MgP2O4F4 [I-4]; r²SCAN+rVV10; net spin moment: 0.00 μB/atom
Co6H [C2/m]; r²SCAN; net spin moment: 1.55 μB/atom
ErWB2 [Pnma]; PBE (remark: 4f moments left out); net spin moment: 0.00 μB/atom
InPS4 [I-4]; r²SCAN; net spin moment: 0.00 μB/atom
Rh3Be4 [I4/mmm]; r²SCAN; net spin moment: 0.00 μB/atom
In2SnTe4 [I422]; r²SCAN+rVV10; net spin moment: 0.00 μB/atom
BeAlF5 [I-4]; r²SCAN; net spin moment: 0.00 μB/atom
Hf2ReMn [Fm-3m]; PBEsol; net spin moment: 0.00 μB/atom
RbLi(NO3)2 [P1]; r²SCAN; net spin moment: 0.00 μB/atom
LaAcCl6 [P-1]; r²SCAN+rVV10; net spin moment: 0.00 μB/atom
TlPtAuS2 [Pnma]; r²SCAN+rVV10; net spin moment: 0.00 μB/atom
W2MoTe6 [P-62m]; r²SCAN+D4; net spin moment: 0.00 μB/atom